DFT results

| Compound | System | Method | Remark | Result |
|---|---|---|---|---|
| silicon-rich hydrogenated amorphous silicon nitride (SiN:H) with 13% H (modelled as Si52N56H16) | reaction Si-N + HCl → Si-Cl + H-N of one molecule with one Si-N bond, at one 1.76 Å bond picked for a low transition state, with the attacked Si bonded to 3 N and 1 Si, and the leaving N to 3 Si at angles of 106° and 117° to the bond | r²SCAN+rVV10 | the glass is a bond-switching model; the highest of 2 saddles; the attacked bond doesn't fully break | ZPE correction to the TS energy (relative to the gas-phase molecule and the empty glass) 0.00 eV |
| Si(100)-(2×1), with one Br on each dimer atom | etch step (*Si)2(*SiBr)SiBr + F(g) → (*Si)2SiBrF + *SiBr• (F• breaking the Si-Si dimer bond), 1.18 nm² cell | r²SCAN+rVV10 | its electronic state is in doubt; other bonds change too; the etchant has already bound at the start; the saddle may be that of another motion | difference in zero-point vibrational energy between the transition state and the separated reactants 0.02 eV |
| amorphous CaMgSi2O6 | reaction Ca-O + HF → Ca-F + H-O of one molecule with one Ca-O bond, at one 2.36 Å bond picked as typical, with the attacked Ca bonded to 6 O, and the leaving O to 1 Si, 1 Mg and 1 Ca at angles of 104° and 129° to the bond | r²SCAN+rVV10 | a learned potential made the glass; other bonds change too; rough, as the saddle's unstable mode wasn't resolved; the attacked bond doesn't fully break | ZPE correction to the TS energy (relative to the gas-phase molecule and the empty glass) 0.09 eV |
| amorphous HfSiO4 | reaction Hf-O + CH3OH → Hf-OCH3 + H-O of one molecule with one Hf-O bond, at one 1.98 Å bond picked for a low transition state, with the attacked Hf bonded to 6 O, and the leaving O to 1 Si and 1 Hf at an angle of 142° to the bond | r²SCAN+rVV10 | a learned potential made the glass; other bonds change too; the attacked bond doesn't fully break; a higher saddle may lie on the way | ZPE correction to the TS energy (relative to the gas-phase molecule and the empty glass) 0.00 eV |
| hydroxylated α-Al2O3(0001) surface bearing 5.1 terminal OH and 5.1 bridging OH per nm² | reaction O-H* + ZrCl4 → O-ZrCl3* + HCl (first ligand exchange), computational cell spanning 1.37 nm^2 | r²SCAN+rVV10 | - | vibrational zero-point contribution to the saddle-point energy relative to the reactants at infinite separation 0.02 eV; reaction zero-point energy change ΔZPE (infinitely separated reactants to infinitely separated products) -0.09 eV |
| fluorinated rutile SnO2(110), with 9.3 F per nm² | ligand transfer F* + AlCl(CH3)2 → Cl* + AlF(CH3)2, which hands Cl to a top Sn atom (originally bonded to 5 O and 1 F), 1.29 nm² cell | r²SCAN+rVV10 | a structure isn't fully relaxed; its electronic state is in doubt; other bonds change too; sensitive to the slab's thickness; the saddle covers only part of the step | difference in zero-point vibrational energy between the transition state and the separated reactants 0.00 eV |
| BPSG dielectric containing three boron and two phosphorus atoms per 14 silicon atoms (represented by Si28B6P4O75) | reaction P-O + CH3OH → P-OCH3 + H-O of one molecule with one P-O bond, one reaction site chosen for a low transition state: 1.56 Å bond, attacked P 4-fold coordinated by O, leaving O linked to 1 P and 1 Si at 147° from the bond | r²SCAN+rVV10 | the glass is a bond-switching model; the highest of 2 saddles; the H passes by way of another atom; a higher saddle may lie on the way | ZPE correction to the TS energy (relative to the gas-phase molecule and the empty glass) -0.05 eV |
| amorphous As2Se3 | reaction As-Se + H2 → As-H + H-Se of one molecule with one As-Se bond, at one 2.46 Å bond picked as typical, with the attacked As bonded to 3 Se, and the leaving Se to 1 Se and 1 As at an angle of 108° to the bond | r²SCAN+rVV10 | a learned potential made the glass; other bonds change too | ZPE correction to the TS energy (relative to the gas-phase molecule and the empty glass) 0.08 eV |
| amorphous LaAlO3 | reaction Al-O + H2 → Al-H + H-O of one molecule with one Al-O bond, at one 1.78 Å bond picked for a low transition state, with the attacked Al bonded to 4 O, and the leaving O to 3 Al and 1 La at angles of 91°, 92° and 175° to the bond | r²SCAN+rVV10 | a learned potential made the glass; the attacked bond doesn't fully break | ZPE correction to the TS energy (relative to the gas-phase molecule and the empty glass) 0.11 eV |
| glassy InGaZnO4 | reaction Ga-O + CH3OH → Ga-OCH3 + H-O of one molecule with one Ga-O bond, d(Ga–O) = 1.86 Å, chosen as typical, attacked GaO_5 site, leaving O coordinated by 2 Ga, 1 In and 1 Zn (91°, 100°, 158° to the bond) | r²SCAN+rVV10 | a learned potential made the glass; other bonds change too; the attacked bond doesn't fully break; includes a lasting rearrangement of the glass | ZPE correction to the TS energy (relative to the gas-phase molecule and the empty glass) 0.01 eV; zero-point vibrational energy correction to the reaction energy (isolated molecule and bare glass as reactants) 0.08 eV |